First-principles data

r2SCAN meta-GGA run on NaLaSn (F-43m) finished: net magnetic moment μ = 0.00 μB per atom
r2SCAN meta-GGA run on alpha-trilithium nitride finished: net magnetic moment μ = 0.00 μB per atom
r2SCAN+rVV10 run on trigonal ordered Na0.25Li2.75P (No. 156) finished: net magnetic moment μ = 0.00 μB per atom
HSE06 hybrid DFT run on tetragonal Mg2 O8 V2 Zn1 (No. 82) finished: net magnetic moment μ = 0.00 μB per atom
r2SCAN+U run on monoclinic F1 Mo1 O5 V1 (No. 7) finished: net magnetic moment μ = 0.00 μB per atom
r2SCAN meta-GGA run on Ti2NbC3 (P63/mmc) finished: net magnetic moment μ = 0.00 μB per atom
r2SCAN+rVV10 run on Ba2ZnTaO6 (Fm-3m) finished: net magnetic moment μ = 0.10 μB per atom
r2SCAN+D4 run on HfO(SeO3) (C2/c) finished: net magnetic moment μ = 0.00 μB per atom
HSE06 hybrid DFT run on Al2GeSe (I-42d) finished: net magnetic moment μ = 0.00 μB per atom
r2SCAN meta-GGA run on tetragonal Au2 K1 Zn2 (No. 139) finished: net magnetic moment μ = 0.00 μB per atom
r2SCAN meta-GGA run on WRu3 (P-6m2) finished: net magnetic moment μ = 0.00 μB per atom
r2SCAN+rVV10 run on tetragonal ordered Mg0.25Zn0.75Te (No. 121) finished: net magnetic moment μ = 0.00 μB per atom
r2SCAN meta-GGA run on orthorhombic C3 Pr5 Si10 W10 (No. 65) (remark: 4f moments left out) finished: net magnetic moment μ = 0.00 μB per atom
HSE06+D3 run on trigonal Be2 Ca2 Mg1 P2 S2 (No. 164) finished: net magnetic moment μ = 0.00 μB per atom
r2SCAN+rVV10 run on tetragonal Mg1 Sb1 Sc1 (No. 129) finished: net magnetic moment μ = 0.00 μB per atom
r2SCAN meta-GGA run on Li3MgGe3O8 (R-3m) finished: net magnetic moment μ = 0.00 μB per atom
r2SCAN+U run on orthorhombic Cu2 O12 Ta2 Ti2 Zn1 (No. 16) (remark: the magnetic order is undecided) finished: net magnetic moment μ = 0.00 μB per atom
r2SCAN meta-GGA run on monoclinic lanthanum orthoniobate (No. 4) finished: net magnetic moment μ = 0.00 μB per atom
r2SCAN meta-GGA run on Y4Pt4O13 (Imm2) finished: net magnetic moment μ = 0.00 μB per atom
r2SCAN meta-GGA run on AlAsO4 (P3221) finished: net magnetic moment μ = 0.00 μB per atom
r2SCAN meta-GGA run on orthorhombic K2 Mo3 O12 Re1 (No. 69) finished: net magnetic moment μ = 0.00 μB per atom
r2SCAN meta-GGA run on orthorhombic Ge1 O3 Ra1 (No. 19) finished: net magnetic moment μ = 0.00 μB per atom
r2SCAN meta-GGA run on TiTaNb2C2N2 (R-3m) finished: net magnetic moment μ = 0.00 μB per atom
HSE06+D3 run on rhombohedral I1 Na2 Sb1 Sn1 (No. 160) finished: net magnetic moment μ = 0.00 μB per atom
HSE06 hybrid DFT run on CdSn2O5 (Cmcm) finished: net magnetic moment μ = 0.00 μB per atom
rev-vdW-DF2 run on orthorhombic La2 O2 Te5 (No. 63) finished: net magnetic moment μ = 0.00 μB per atom
r2SCAN meta-GGA run on orthorhombic Au6 Sc2 Y1 (No. 71) finished: net magnetic moment μ = 0.00 μB per atom
r2SCAN meta-GGA run on orthorhombic Al1 O4 Re1 (No. 65) finished: net magnetic moment μ = 0.00 μB per atom
r2SCAN+rVV10 run on hexagonal ordered MgTe0.5Se0.5 (No. 194) finished: net magnetic moment μ = 0.00 μB per atom
r2SCAN+U run on triclinic Ga1 Ni1 O3 (No. 2) finished: net magnetic moment μ = 0.00 μB per atom
HSE06 hybrid DFT run on monoclinic K1 Na5 O2 S6 V2 (No. 4) finished: net magnetic moment μ = 0.00 μB per atom
r2SCAN meta-GGA run on cubic Fe4 Mn1 Nb3 Sb4 (No. 215) finished: net magnetic moment μ = 0.00 μB per atom